complex of Sb(N(CH$_3$)$_2$)2(CH$_3$O) with HN(CH$_3$)$_2$ formed in the gas-phase protolysis of Sb(N(CH$_3$)$_2$)3 by CH$_3$OH, S = 0; ωB97M-V//ωB97X-D3(BJ) (remark: not checked against measurements); ΔH_298 with respect to the isolated reactants -61.5 kJ mol⁻¹